DFT results

amorphous Al2O3 with 7.2 F/nm², top Al atom (originally bonded to 2 O and 2 F) carrying 1 PMe3, 1.11 nm² cell by r2SCAN+rVV10 (remark: one patch of a glass that a learned potential made; the surface is metastable, as it has a lower form) => Bader charge of the Al atom 2.54 e, total ligand charge by Bader partitioning 0.12 e, Al atom outward displacement -0.38 Å, minimum Al-surface bond length 1.79 Å, Nb(Al–surface), remaining 4